Computed values

We ran DFT (r2SCAN) on TlPO3 [P21/c] and found that its effective mass of electrons is 0.58 mₑ. We ran DFT (r2SCAN) on Sc2MgGaN [P4/mmm] and found that its absolute value of the nuclear quadrupole coupling constant of magnesium is 14.6 MHz, its highest Mg NQR frequency is 4.38 MHz, its main component Vzz of the EFG tensor at Ga is -0.70 ×10²¹ V/m², its η of the EFG at Ga is 0.00, its absolute value of the nuclear quadrupole coupling constant of gallium is 2.90 MHz and its highest Ga NQR frequency is 1.45 MHz. We ran DFT (r2SCAN) on BaGaAsO [P6_3mc] and found that its main component Vzz of the EFG tensor at Ba is 8.55 ×10²¹ V/m², its η of the EFG at Ba is 0.00, its absolute value of the nuclear quadrupole coupling constant of barium is 48.8 MHz, its highest Ba NQR frequency is 24.4 MHz, its main component Vzz of the EFG tensor at Ga is -5.07 ×10²¹ V/m² and its η of the EFG at Ga is 0.00. When C19H20INO3 [P1] is calculated with r2SCAN+rVV10, the E_form is -0.18 eV per atom. When TlTbP2Se6 [P21] is calculated with r2SCAN+rVV10 shifted to the HSE06 gap (remark: 4f levels left out), the theoretical onset energy in excess of the band gap Eg is 0.35 eV, the photon energy hν at the 10 per micron onset of direct absorption is 2.88 eV, the direct absorption coefficient at 589 nm is 0.00 per μm and the photovoltaic efficiency limit of a 0.5 μm film from direct optical transitions is 11.8 %. We ran DFT (r2SCAN) on Mg3PdCu2In3 [P-62m] and found that its worst-axis resistivity scaling figure of merit ρ0 × λ is 13.6 ×10⁻¹⁶ Ω m². We ran r2SCAN+U on Ca3Mo2O7 [Cc] and found that its G is 67.6 GPa, its elastic modulus is 177 GPa, its Poisson's ratio is 0.31, its ρ is 4.62 g/cc, its K is 155 GPa and its universal anisotropic index is 0.38. When Hf2Pt2InSb [I-42d] is calculated with DFT (r2SCAN), the E_form is -1.04 eV per atom. When Tl2GaCrCl6 [P-1] is calculated with r2SCAN+U+rVV10, the electron effective mass at 7° from [1−10] is 1.9 mₑ, the electron effective mass at 6° from [110] is 3.9 mₑ and the out-of-plane (⊥ ab) electron effective mass m* is 35 mₑ. We ran r2SCAN+U on FeZrTaO6 [P4_2nm] and found that its mean Bader basin volume V_Bader of Fe is 7.7 Å^3, its mean Bader basin volume V_Bader of Zr is 10.0 Å^3, its mean Bader basin volume V_Bader of Ta is 9.0 Å^3 and its mean Bader basin volume V_Bader of O is 13.1 Å^3. When Sn3Te2S [C2/c] is calculated with r2SCAN+rVV10, the reflectance (λ = 450 nm) is 67 %, the reflectance (λ = 550 nm) is 67 %, the reflectance (λ = 633 nm) is 64 % and the reflectance (λ = 650 nm) is 64 %. We ran DFT (r2SCAN) on W3Cr5 [Amm2] and found that its cell volume per atom is 13.9 Å3/atom.